Simulation summary

We ran r2SCAN-D4//ωB97X-D3(BJ) on the gas-phase dissociative electron attachment e⁻ + RuCpEt(CO) → RuCp(CO)⁻ + C2H5 (remark: not checked against measurements) and found that its minimum energy thermochemically required for the reaction at 0 K is 1.52 eV.

We ran ωB97M-V//ωB97X-D3(BJ) on the gas-phase dissociative electron attachment e⁻ + RhCl2Br → RhClBr + Cl⁻ (remark: not checked against measurements; a ground state's spin is unsure) and found that its minimum energy thermochemically required for the reaction at 0 K is -1.56 eV.

When the gas-phase dissociative ionization e⁻ + Ta(iPr)Cl4 → TaCl4⁺ + iPr + 2 e⁻ is calculated with ωB97M-V//ωB97X-D3(BJ) (remark: not checked against measurements), the minimum energy thermochemically required for the reaction at 0 K is 9.27 eV.

We ran ωB97M-V//ωB97X-D3(BJ) on the formation of the AlF⁺/OH⁻ ion pair in electron collisions with free AlF(OH) molecules (remark: not checked against measurements) and found that its minimum energy thermochemically required for the reaction at 0 K is 11.14 eV.

When the gas-phase ion-pair formation e⁻ + SeCl(NEtMe) → SeCl⁻ + NEtMe⁺ (rearranged) + e⁻ is calculated with ωB97M-V//ωB97X-D3(BJ) (remark: not checked against measurements), the minimum energy thermochemically required for the reaction at 0 K is 5.07 eV.

When the gas-phase ion-pair formation e⁻ + 4-NCC6H4NH2 → C6H6N⁺ (SMILES Nc1cc[c]cc1) + CN⁻ + e⁻ (parent molecule: 4-aminobenzonitrile) is calculated with r2SCAN-D4//ωB97X-D3(BJ) (remark: not checked against measurements), the minimum energy thermochemically required for the reaction at 0 K is 9.47 eV.

When the reaction CF3CH2I(g) + e⁻ → CF3CHI⁺(g) + H(g) + 2e⁻ (parent molecule: 1,1,1-trifluoro-2-iodoethane) is calculated with B2GP-PLYP-D3(BJ)//ωB97X-D3(BJ) (remark: this method's mean absolute error is over its lab check's limit), the minimum energy thermochemically required for the reaction at 0 K is 13.00 eV.

When O⁻ formation from gaseous NbO(OH) by electron-induced ion-pair dissociation, leaving Nb(OH)⁺ is calculated with CCSD(T)//ωB97X-D3(BJ) (remark: not checked against measurements; some of this molecule's thresholds have a large triples correction), the minimum energy thermochemically required for the reaction at 0 K is 12.72 eV.

We ran PBE0-D3(BJ)//ωB97X-D3(BJ) on the electron-induced loss of a singly charged iodine cation from gas-phase IrI2 leaving neutral IrI and 2 free electrons (remark: not checked against measurements; includes a large, rough spin-orbit shift) and found that its minimum energy thermochemically required for the reaction at 0 K is 13.25 eV.

When the electron-induced loss of a singly charged iodine cation from gas-phase TeI4 leaving neutral TeI3 and 2 free electrons is calculated with r2SCAN-D4//ωB97X-D3(BJ) (remark: not checked against measurements), the minimum energy thermochemically required for the reaction at 0 K is 11.42 eV.

When the gas-phase dissociative electron attachment e⁻ + SnMe3(OMe) → SnMe3⁻ + OCH3 is calculated with ωB97M-V//ωB97X-D3(BJ) (remark: not checked against measurements), the minimum energy thermochemically required for the reaction at 0 K is 1.91 eV.

When the gas-phase dissociative electron attachment e⁻ + Hf(vinyl)Cl3 → HfCl3 + C2H3⁻ is calculated with CCSD(T)//ωB97X-D3(BJ) (remark: not checked against measurements), the minimum energy thermochemically required for the reaction at 0 K is 3.04 eV.